When the (1 1 0) facet of ordered Cs₀.₂Rb₀.₈Br in I4/mmm, #139 (13.9-Å-thick slab) is calculated with HSE, the ionization energy is 6.49 eV.
When the (112̄0) facet of RbPtO₆I in P312, #149 (10.4-Å-thick slab) is calculated with HSE, the surface energy is 1.07 J/m2.
When Lu substituting for Ba (9-fold site) in Ba5V5O14 in P-3m1 (1 in 5) is calculated with BLYP, the density of states within about 0.4 eV of the Fermi level is 0.369 states/eV per atom, the spin polarisation near the Fermi level is 53.69 %, the net spin moment of the cell is 5.845 μB and the largest spin moment on one atom is 2.059 μB.
We ran HSE on Br replacing S (Br(S)) (site 1 of 4) in ordered Cd₀.₅Hg₀.₅S₀.₅Se₀.₅ in Cm, #8 (1 in every 8 substituted) (remark: doubtful: it includes the strain energy of another functional's geometry) and found that its substitution energy is 0.21 eV.
When N replacing O (N(O)) in RaB₂SnO₆ in R3̄, #148 (1 in every 18 substituted) is calculated with rMS-RPBEl, the net spin moment of the cell is 1 μB and the largest spin moment on one atom is 0.579 μB.
We ran GGA-PBEsol on Ag₂In₃Sn₃ in C222, #21 and found that its density of states within about 0.4 eV of the Fermi level is 0.386 states/eV per atom.
We ran r²SCAN on Ta substituting for Ti (site 2 of 2) in CaTi3Bi4 in Fmmm (1 in 12) and found that its substitution energy is 0.99 eV.
We ran r2SCAN+SOC on the (0 0 1) facet of Ta₆Mo in I4/mmm, #139 (11.5-Å-thick slab) and found that its work function is 3.85 eV.
When a neutral B monovacancy (V(B)) in Ti₂Ir₆B in P4/mmm, #123 (supercell size: 36 atoms) is calculated with HSE03, the density of states within about 0.4 eV of the Fermi level is 0.279 states/eV per atom.
We ran r²SCAN on Se replacing O (Se(O)) (next to 2 Nb) in tetragonal KNbO₃ (1 in every 24 substituted) and found that its computed widest gap near the Fermi level is 1.041 eV and its computed gap between filled and empty levels is 1.041 eV.
When a neutral Sr monovacancy (V(Sr)) in SrInB₂O₆ in R3̄, #148 (supercell size: 40 atoms) is calculated with HISS (remark: doubtful: the average over energy may be far from the value at the Fermi level itself, and can even change the other way), the density of states within about 0.4 eV of the Fermi level is 0.392 states/eV per atom.
We ran PET-OMAD-S (machine-learned potential) on Au replacing Rh (Au(Rh)) (next to 8 Mg and 4 Rh) in Mg₂WRh₃ in P4/mmm, #123 (1 in every 12 substituted) and found that its substitution energy is -0.62 eV.
We ran TM on PdCrO₄ in Cmmm, #65 and found that its density of states within about 0.2 eV of the Fermi level is 0.402 states/eV per atom, its spin polarisation near the Fermi level is 75.06 % and its largest spin moment on one atom is 1.917 μB.
When ordered TaMo₀.₅W₀.₅SiC₃ in Cm, #8 is calculated with PET-OMAD-S (machine-learned potential), the volume is 12.3 Å³/atom.
We ran r²SCAN on the (0 0 1) facet of MnP-type NiSi in Pnma, #62 (13.8-Å-thick slab) and found that its density of states within about 0.2 eV of the Fermi level is 0.387 states/eV per atom.
We ran SevenNet-0+D3(BJ) (machine-learned potential) on Cl replacing Se (Cl(Se)) (site 1 of 5) in ordered Hf₀.₇₅Zr₀.₂₅S₀.₇₅Se₁.₂₅ in P1, #1 (1 in every 10 substituted) and found that its substitution energy is -0.80 eV.
When a (001) film of CoNi₂ (ca. 10 Å thick, outermost nickel exchanged for platinum) is calculated with r²SCAN, the work function is 5.12 eV.
We ran r2SCAN+SOC on Ag substituting for Rh (site 2 of 3) in La2ScRh4Si3 in C222 (1 in 12) (remark: doubtful: it includes the strain energy of another functional's geometry) and found that its substitution energy is 2.28 eV.
We ran r²SCAN on the (1 1 0) facet of Co₂Hf₃Si₄ in C2/m, #12 (3.6-Å-thick slab) and found that its mean distance to the nearest neighbour is 2.335 Å, its distance between the film's outermost nuclei is 2.352 Å and its shortest distance between two atoms is 2.255 Å.
Measurements on undoped Cu2HgGeS4 (high-temperature orthorhombic, Pmn21) find a band gap of 1.6 eV. When Mn substituting for Cu in stannite Cu2HgGeS4 in I-42m (1 in 8) is calculated with HSE (remark: doubtful: the moment doesn't fit the electron count, so bands are partly filled on this k-mesh), the computed widest gap near the Fermi level is 0.900 eV, the computed gap between filled and empty levels is 0.000 eV, the net spin moment of the cell is 4.998 μB and the largest spin moment on one atom is 4.416 μB.
When the (1 0 1) facet of Au₈Al in I4/mmm, #139 (7.2-Å-thick slab) is calculated with HSE, the work function is 4.87 eV.
We ran GGA-PBEsol on ordered InTa₀.₅Nb₀.₅N₂ in P6̄m2, #187 and found that its density of states within about 0.4 eV of the Fermi level is 0.097 states/eV per atom.
We ran HISS on a sheet of ordered WS₁.₅Te₀.₅ in P2/m, #10 (N = 3 layers) (remark: doubtful) and found that its electron affinity is 3.33 eV.
When Tl replacing In (Tl(In)) in ordered In₀.₂₅Al₀.₇₅P in R3m, #160 (1 in every 4 substituted) is calculated with r²SCAN, the lattice constant a is 3.951 Å, the lattice constant c is 38.80 Å, the mean distance from the doped site to its 4 nearest neighbours is 2.543 Å and the change in volume per atom is 0.359 %.
We ran SevenNet-l3i5 (machine-learned potential) on BaPbZr₂O₆ in R3, #146 and found that its formation energy is -2.78 eV/atom.
When the (112̄0) facet of KHS in R3m, #160 (9.8-Å-thick slab) is calculated with HSE, the computed band gap is 4.08 eV.
We ran N12 on a neutral Te-on-Ga antisite (site 6 of 8) in Ga8TeSe5S2 in P1 (32-atom cell) and found that its computed gap between filled and empty levels is 0.091 eV.
We ran r²SCAN on Zr₃Co₂Ga₄ in C2/m, #12 and found that its computed band gap is 0.00 eV.
When the (10-10) surface of CePd2In in P63/mmc (8.0 Å film) is calculated with r²SCAN (remark: doubtful: the cells may be in different spin or electronic states, so their differences needn't come from the stated change), the density of states within about 0.2 eV of the Fermi level is 2.107 states/eV per atom, the spin polarisation near the Fermi level is 69.60 % and the largest spin moment on one atom is 0.933 μB.
We ran PET-OMAD-S (machine-learned potential) on Zr₂NbRh in P4/mmm, #123 and found that its formation energy is -0.39 eV/atom.
We ran HSE on B replacing C (B(C)) (site 1 of 4) in Si₂C in Cm, #8 (1 in every 12 substituted) (remark: doubtful: it includes the strain energy of another functional's geometry) and found that its substitution energy is -0.75 eV.
When S replacing O (S(O)) (site 1 of 3) in LaMoO₄F in C2/m, #12 (1 in every 16 substituted) is calculated with HSE, the computed widest gap near the Fermi level is 3.961 eV and the computed gap between filled and empty levels is 3.961 eV.